Calculated properties

Q: What does rev-vdW-DF2 give for C2H4 adsorbed on Al/Co-terminated CoAl(110) (remark: this method missed its lab check)?
A: The adsorption energy, with more negative values meaning stronger binding is -1.40 eV and the formation energy (reference species: CH4(g), H2(g)) is 0.96 eV.